r2SCAN gives monoclinic strontium fluoroberyllate [P2_1/c] (temperature: 300) a lattice thermal conductivity κ_L in the c direction at 300 K from the phonon BTE with the r2SCAN functional of 1.24 W m⁻¹ K⁻¹.

r2SCAN predicts that marcasite-type OsAs2 (temperature: 300) has a lattice thermal conductivity κ_L in the c direction at 300 K from the phonon BTE with the r2SCAN functional of 30.99 W m⁻¹ K⁻¹.

r2SCAN+rVV10 predicts that rhombohedral TmOCl [R-3m] (temperature: 300) has a lattice thermal conductivity κ_L in the c direction at 300 K from the phonon BTE with the r2SCAN functional of 1.42 W m⁻¹ K⁻¹.

r2SCAN gives Mg2VN3 [Pna21] (temperature: 300, grain: 20) a lattice thermal conductivity κ_L in the c direction at 300 K from the phonon BTE with the r2SCAN functional of 36.87 W m⁻¹ K⁻¹.

r2SCAN gives triclinic SrTh(PO4)2 [P-1] (temperature: 300) a lattice thermal conductivity κ_L in the c direction at 300 K from the phonon BTE with the r2SCAN functional of 2.60 W m⁻¹ K⁻¹.

r2SCAN+rVV10 gives monoclinic CsAgCdSe2 [P2_1/c] (temperature: 300) a lattice thermal conductivity κ_L in the c direction at 300 K from the phonon BTE with the r2SCAN functional of 0.53 W m⁻¹ K⁻¹.

r2SCAN predicts that orthorhombic LiBeVO4 [Cmcm] (temperature: 300) has a lattice thermal conductivity κ_L in the c direction at 300 K from the phonon BTE with the r2SCAN functional of 15.05 W m⁻¹ K⁻¹.